Task: estimate the DFT-LDA result for the (10-10) surface plane of TaMoN2 in No. 164 (9.9 Å thick).
Answer: density of states within about 0.2 eV of the Fermi energy 0.395 states/eV per atom

Task: estimate the DFT (PBE) result for a nanosheet of GeCrTe3.
Answer: conduction band minimum below the vacuum level 4.6 eV

Task: estimate the SevenNet-0+D3(BJ) (machine-learned potential) result for Bi2Te2Se in No. 166.
Answer: cell volume per atom 32 Å3/atom

Q: What does r2SCAN meta-GGA give for ZrTiC2 in No. 59?
A: The density of states within about 0.2 eV of the Fermi energy is 0.128 states/eV per atom.

Task: estimate the DFT (PBEsol) result for Zn_Al in In2GaAlO6 in No. 187 (1 in every 4 substituted).
Answer: total spin moment per cell 0.998 μ_B and maximum site-projected spin moment 0.107 μ_B

Q: What does GLLB-SC give for a slab model of the (001) surface of hafnia (around 8 angstroms thick, outermost hafnium swapped out for germanium)?
A: The calculated VBM–CBM gap is 5.3 eV.

Q: What does GFN1-xTB (tight binding) give for SnSi3 in Fmm2?
A: The cell volume per atom is 25 Å3/atom.

Task: estimate the DFT (PBEsol) result for HfNb2VC4 in R3m.
Answer: density of states within about 0.2 eV of the Fermi energy 0.412 states/eV per atom

Q: What does DFT (PBE) give for S_N in tungsten mononitride in No. 186 (1 in every 18 substituted)?
A: The density of states within about 0.4 eV of the Fermi energy is 0.560 states/eV per atom.

Task: estimate the r2SCAN+D3(BJ) result for C substituting for N (next to 4 Si) in GeSi5N8 in R-3m (1 in 16).
Answer: total spin moment per cell 1 μ_B and maximum site-projected spin moment 0.345 μ_B

Task: estimate the r2SCAN+rVV10 result for the (11-20) surface of LaY3O6 in P3m1 (5.6 Å film).
Answer: calculated VBM–CBM gap 3.0 eV

Task: estimate the DFT-LDA result for chalcopyrite zinc germanium arsenide in No. 122.
Answer: enthalpy of formation -0.1 eV/atom
Experimentally, ZnGeAs2 (I-42d) has a formation enthalpy of -73.2 kJ/mol.

Q: What does DFT-LDA give for the (10-10) surface of wurtzite AlP in P63mc (6.7 Å film)?
A: The ionisation energy is 5.9 eV.

Task: estimate the DFT (PBE) result for Nb2CN in No. 123 (remark: doubtful).
Answer: density of states within about 0.4 eV of the Fermi energy 0.462 states/eV per atom

Task: estimate the DFT (PBEsol) result for N substituting for C (site 1 of 3) in Si3C in P3m1 (8.33% N).
Answer: a 3.387 Å, cell parameter along the c axis 17.87 Å, mean distance between the dopant and its 4 nearest neighbours 2.023 Å and relative variation of the volume per atom 0.054 %

Q: What does MACE-MPA-0 (machine-learned potential) give for As substituting for C in lonsdaleite (C) in P63/mmc (1 in 48)?
A: The energy of substitution is 6.6 eV.

Task: estimate the DFT-LDA result for the (100) surface plane of MoWSi4 in No. 65 (6.8 Å thick) (remark: doubtful: it includes the strain energy of another functional's geometry).
Answer: E_surf 2.5 J/m²

Task: estimate the DFT (PBEsol) result for the (001) surface of CoCu in P2/m (18.2 Å film).
Answer: WF 5.0 eV

Q: What does DFT (PBEsol) give for neutral V_Hf in a sheet of hafnium diselenide (+1% in-plane biaxial strain, 36-atom supercell)?
A: The thickness t measured between outermost atomic centres is 3.148 Å, the average outward movement of the atoms coordinating the defect site is -0.006 Å and the maximum host-atom displacement is 0.093 Å.

Task: estimate the DFT (PBEsol) result for Fe substituting for Ga in zinc-blende GaAs in F-43m (1 in 27) (remark: doubtful: the moment doesn't fit the electron count, so bands are partly filled on this k-mesh).
Answer: total spin moment per cell 4.25 μ_B and maximum site-projected spin moment 3.264 μ_B

Task: estimate the r2SCAN meta-GGA result for Sb_Mg in KMgScN2 in No. 115 (1 in every 8 substituted) (remark: doubtful).
Answer: total spin moment per cell 0.186 μ_B and maximum site-projected spin moment 0.005 μ_B

Task: estimate the r2SCAN+D3(BJ) result for a sheet of Sb4SeTe5 in P2/m (3 layers).
Answer: mean nearest-neighbour distance 2.995 Å, thickness t measured between outermost atomic centres 27.93 Å and avg. interlayer spacing 10.29 Å

Task: estimate the r2SCAN meta-GGA result for a nanosheet of ZrSSe in No. 186 (layer count 4) (remark: doubtful).
Answer: ionisation energy 6.0 eV

Q: What does DFT (PBEsol) give for Bi_Sn (site 1 of 2) in Li3Ag3Sn2 in No. 25 (1 in every 8 substituted) (remark: doubtful: it includes the strain energy of another functional's geometry)?
A: The energy of substitution is 0.2 eV.